* orthorhombic CuP [Cmcm]: r2SCAN meta-GGA spectral reflectance R(λ) at 450 nm 39 %, spectral reflectance R(λ) at 550 nm 36 %, spectral reflectance R(λ) at 633 nm 33 %, spectral reflectance R(λ) at 650 nm 33 %
* tetragonal Ta₃PdCu [I4mm]: r2SCAN meta-GGA spectral reflectance R(λ) at 450 nm 51 %, spectral reflectance R(λ) at 550 nm 53 %, spectral reflectance R(λ) at 633 nm 55 %, spectral reflectance R(λ) at 650 nm 55 %
* cubic Fe₂MnGe [F-43m]: r2SCAN meta-GGA spectral reflectance R(λ) at 450 nm 44 %, spectral reflectance R(λ) at 550 nm 48 %, spectral reflectance R(λ) at 633 nm 51 %, spectral reflectance R(λ) at 650 nm 51 %
* tetragonal Cr₂Pt₈P [P4/mmm]: r2SCAN meta-GGA spectral reflectance R(λ) at 450 nm 64 %, spectral reflectance R(λ) at 550 nm 60 %, spectral reflectance R(λ) at 633 nm 63 %, spectral reflectance R(λ) at 650 nm 63 %
* Sr2Ir12Si7 [P-6]: r2SCAN meta-GGA spectral reflectance R(λ) at 450 nm 49 %, spectral reflectance R(λ) at 550 nm 51 %, spectral reflectance R(λ) at 633 nm 51 %, spectral reflectance R(λ) at 650 nm 52 %
* hexagonal FrHg₃F₉ [P6/mmm]: r2SCAN meta-GGA spectral reflectance R(λ) at 450 nm 6 %, spectral reflectance R(λ) at 550 nm 16 %, spectral reflectance R(λ) at 633 nm 28 %, spectral reflectance R(λ) at 650 nm 29 %
* La6IrGa2 [Amm2]: r2SCAN meta-GGA spectral reflectance R(λ) at 450 nm 52 %, spectral reflectance R(λ) at 550 nm 58 %, spectral reflectance R(λ) at 633 nm 60 %, spectral reflectance R(λ) at 650 nm 60 %
* orthorhombic NbFeP [Pnma]: r2SCAN meta-GGA spectral reflectance R(λ) at 450 nm 52 %, spectral reflectance R(λ) at 550 nm 56 %, spectral reflectance R(λ) at 633 nm 58 %, spectral reflectance R(λ) at 650 nm 58 %
* orthorhombic Ba₂Pd₅Sb₄ [Fmmm]: r2SCAN+rVV10 spectral reflectance R(λ) at 450 nm 36 %, spectral reflectance R(λ) at 550 nm 45 %, spectral reflectance R(λ) at 633 nm 44 %, spectral reflectance R(λ) at 650 nm 44 %
* orthorhombic Ni₃Al₂B₂ [Cmmm]: r2SCAN meta-GGA spectral reflectance R(λ) at 450 nm 44 %, spectral reflectance R(λ) at 550 nm 43 %, spectral reflectance R(λ) at 633 nm 40 %, spectral reflectance R(λ) at 650 nm 41 %
* monoclinic Pd₂Au₂In [C2/m]: r2SCAN meta-GGA spectral reflectance R(λ) at 450 nm 48 %, spectral reflectance R(λ) at 550 nm 55 %, spectral reflectance R(λ) at 633 nm 59 %, spectral reflectance R(λ) at 650 nm 60 %
* tetragonal Y₅RuPd₄ [P4/mmm]: r2SCAN meta-GGA spectral reflectance R(λ) at 450 nm 39 %, spectral reflectance R(λ) at 550 nm 49 %, spectral reflectance R(λ) at 633 nm 58 %, spectral reflectance R(λ) at 650 nm 60 %